First-principles data

formula	space group	case	method	remark	result
alpha-quartz SiO2	P3221	Pt on Si's site, in its lowest form at each charge	HSEsol	the spin is unsure; the supercell may bias an open shell's anisotropy; not checked against measurements	slope of defect formation energy vs. (001) biaxial tensile strain, charge state +1, Fermi level at VBM 71 meV/%; minimum ∂E_form/∂ε over orientations, uniaxial tension along [100] with lateral relaxation, charge state +1, Fermi level at Ev -9 meV/%; formation energy change per unit tensile strain under [100] uniaxial stress, highest value over orientations, q = +1, EF at the valence band maximum 54 meV/%
alpha-Al2O3	R-3c	N on O's site next to a vacancy of Al, in its lowest form at each charge	DFT (r2SCAN)	the supercell may bias an open shell's anisotropy; not checked against measurements	slope of defect formation energy vs. (001) biaxial tensile strain, charge state -1, Fermi level at VBM -199 meV/%; minimum ∂E_form/∂ε over orientations, uniaxial tension along [100] with lateral relaxation, charge state -1, Fermi level at Ev -103 meV/%; formation energy change per unit tensile strain under [100] uniaxial stress, highest value over orientations, q = -1, EF at the valence band maximum -10 meV/%
β-Si₃N₄	-	substitutional C on the N site, ground-state configuration in each charge state	DFT (r2SCAN)	the supercell may bias an open shell's anisotropy; not checked against measurements	slope of the defect formation energy versus biaxial strain in the (001) plane (tensile positive) for charge state 0 -179 meV/%; formation energy change per unit tensile strain under [100] uniaxial stress, defect charge 0 -52 meV/%
HfZrO₄	Pc	defect pair of a vacancy on the O sublattice and substitutional Al on the Zr site, ordered alloy, lowest-energy configuration for each charge state	DD-r2SCAN	the supercell may bias an open shell's anisotropy; not checked against measurements	slope of the defect formation energy versus biaxial strain in the (001) plane (tensile positive) for charge state 0 86 meV/%; formation energy change per unit tensile strain under [100] uniaxial stress, defect charge 0 12 meV/%
MgO	Fm-3m	Na on Mg's site next to a vacancy of O, in its lowest form at each charge	DFT (r2SCAN)	the supercell may bias an open shell's anisotropy; not checked against measurements	minimum dE_f/dε over defect orientations for biaxial tensile strain in the (001) plane, charge state 0 -125 meV/%; maximum dE_f/dε over defect orientations for biaxial tensile strain in the (001) plane, charge state 0 -67 meV/%; dE_f/dε for uniaxial stress ∥ [110] (ε > 0 in tension, q = 0, min. over orientations) -60 meV/%; dE_f/dε for uniaxial stress ∥ [110] (ε > 0 in tension, q = 0, max. over orientations) -32 meV/%
rutile GeO₂	P4₂/mnm	substitutional Ag on the Ge site, ground-state configuration in each charge state	DFT (r2SCAN)	the supercell may bias an open shell's anisotropy; not checked against measurements	slope of the defect formation energy versus biaxial strain in the (001) plane (tensile positive) for charge state 0 -167 meV/%; formation energy change per unit tensile strain under [100] uniaxial stress, defect charge 0 -44 meV/%
InGaZnO₄	P2/m	substitutional Re on the Ga site, ordered-cation model, ground-state structure for each q	DFT (r2SCAN)	the supercell may bias an open shell's anisotropy; not checked against measurements	slope of defect formation energy vs. (001) biaxial tensile strain, charge state +3, Fermi level at VBM 68 meV/%; slope of defect formation energy vs. tensile strain, uniaxial stress along [100], charge +3, Fermi level at the valence band edge 1 meV/%
beta-Ga2O3	C2/m	Cu on Ga's site, in its lowest form at each charge	DFT (r2SCAN)	the supercell may bias an open shell's anisotropy; not checked against measurements	slope of the defect formation energy versus biaxial strain in the (001) plane (tensile positive) for charge state 0 16 meV/%; formation energy change per unit tensile strain under [100] uniaxial stress, defect charge 0 6 meV/%
hexagonal La₂O₃	P3̄m1	substitutional Sc on the La site, ground-state configuration in each charge state	DFT (r2SCAN)	the supercell may bias an open shell's anisotropy; unreliable, as a carrier is only weakly bound; not checked against measurements	slope of defect formation energy vs. (001) biaxial tensile strain, charge state -1, Fermi level at VBM 37 meV/%; minimum ∂E_form/∂ε over orientations, uniaxial tension along [100] with lateral relaxation, charge state -1, Fermi level at Ev -5 meV/%; formation energy change per unit tensile strain under [100] uniaxial stress, highest value over orientations, q = -1, EF at the valence band maximum 13 meV/%
fluorite CaF₂	-	vacancy on the F sublattice, ground-state configuration in each charge state	hybrid DFT (HSE06)	the supercell may bias an open shell's anisotropy; not checked against measurements	slope of the defect formation energy versus biaxial strain in the (001) plane (tensile positive) for charge state 0 -9 meV/%; formation energy change per unit tensile strain under [110] uniaxial stress, defect charge 0 -2 meV/%
bixbyite In2O3	Ia-3	Br on O's site, in its lowest form at each charge	DD-r2SCAN	the supercell may bias an open shell's anisotropy; not checked against measurements	(dE_f/dε_∥)_min over orientations, (001) biaxial strain, tension positive, q = +2, EF = E_VBM -255 meV/%; biaxial strain coefficient of the defect formation energy ((001) plane, tensile positive), highest value over all orientations, charge state +2, Fermi energy at the valence-band edge -101 meV/%; minimum ∂E_form/∂ε over orientations, uniaxial tension along [110] with lateral relaxation, charge state +2, Fermi level at Ev -128 meV/%; formation energy change per unit tensile strain under [110] uniaxial stress, highest value over orientations, q = +2, EF at the valence band maximum -29 meV/%
monoclinic HfO₂	-	substitutional Si on the Hf site, ground-state configuration in each charge state	hybrid DFT (HSE06)	the supercell may bias an open shell's anisotropy; not checked against measurements	slope of defect formation energy vs. (001) biaxial tensile strain, charge state +1, Fermi level at VBM 212 meV/%; slope of defect formation energy vs. tensile strain, uniaxial stress along [100], charge +1, Fermi level at the valence band edge 81 meV/%